Computed values

## TiAlW4 [Cmmm], 1 + 1 superlattice
PET-OMat-S (machine-learned potential) results
shear modulus (VRH average): 81.27 GPa
Hill Young's modulus E$_{H}$: 216.6 GPa

## rhombohedral Ni$_{2}$Pt$_{2}$Co [R3m, no. 160]
EAM (force field) results
C$_{44}$: 54.73 GPa
Hill-averaged Poisson ratio: 0.365
polycrystalline longitudinal elastic wave velocity v$_{l}$: 4.253 km/s
polycrystalline transverse sound velocity: 1.963 km/s
elastic-constant Debye temperature T$_{D}$: 284.4 K

## YRhAs [I41md]
GGA-PBEsol results
mean atomic volume: 19.4 Å³ per atom

## ZnCdSeTe [P3m1], 4 + 4 superlattice
GGA-PBEsol results
volumetric mass density: 5.717 g/cm^3
average nearest-neighbour interatomic distance: 2.575 Å
a-axis lattice constant: 4.270 Å
c-axis length: 28.29 Å
average distance between Cd and its 4 nearest neighbours: 2.686 Å
average distance between Zn and its 4 nearest neighbours: 2.577 Å

## rhombohedral Cu$_{3}$Ir [R$\bar{3}$m, no. 166]
GGA-PBE results
mean atomic volume: 12.8 Å³ per atom

## TiTaNbC3 [P3m1]
GGA-PBE results
calculated band gap: 0.00 eV

## tetragonal AlPt$_{4}$La$_{2}$GeSi$_{2}$ [P4mm, no. 99], superlattice, 1/1 stacking
GGA-PBE results
volumetric mass density: 10.53 g/cm^3
average nearest-neighbour interatomic distance: 2.654 Å
a-axis lattice constant: 4.366 Å
c-axis length: 10.05 Å
average distance between Ge and its 5 nearest neighbours: 2.561 Å
average distance between Al and its 5 nearest neighbours: 2.550 Å

## sinoite (Si$_{2}$N$_{2}$O)
RPBE results
calculated band gap: 4.95 eV

## tetragonal Hf$_{2}$SiGeO$_{8}$ [I$\bar{4}$, no. 82]
SevenNet-l3i5 (machine-learned potential) results
K$_{0}$: 226 GPa

## MoSeTe, nanosheet, bilayer, 180° twist, Te on top of Mo
r²SCAN results
calculated band gap: 0.80 eV

## tetragonal ZnPtY [I4mm, no. 107]
r²SCAN+rVV10 results
near-Fermi-level density of states (DOS, window half-width ≈ 0.4 eV): 0.366 states/eV per atom

## Bi$_{2}$Se$_{2}$Te, nanosheet
SevenNet-l3i5+D3(BJ) (machine-learned potential) results
heat of formation: -0.25 eV per atom

## orthorhombic NbTaSc$_{2}$O$_{8}$ [Pmmm, no. 47], superlattice, 1/1 stacking
SevenNet-0 (machine-learned potential) results
mean atomic volume: 12.3 Å³ per atom

## trigonal PdCs$_{2}$C$_{2}$ [P$\bar{3}$m1, no. 164]
r²SCAN results
remark: doubtful
hole conductivity effective mass (directional harmonic mean): 0.613 m_e

## tetragonal Co$_{3}$Ta [I4/mmm, no. 139]
PW91 results
near-Fermi-level density of states (DOS, window half-width ≈ 0.4 eV): 1.139 states/eV per atom
electron spin polarization in an energy window around E$_{F}$: -28.56 %
maximum spin magnetic moment on a single atom: 0.906 μB

## trigonal In$_{3}$AsSb$_{2}$ [P3m1, no. 156]
GGA-PBE results
near-Fermi-level density of states (DOS, window half-width ≈ 0.4 eV): 0.054 states/eV per atom